First-principles data

| crystal | space group | method | transverse sound velocity vt of the polycrystalline aggregate [km/s] | Debye temperature from elastic wave velocities [K] |
|---|---|---|---|---|
| Cu1 In1 Ni1 Pd1 | Pmmm | HSE06 hybrid DFT | 2.422 | 332.9 |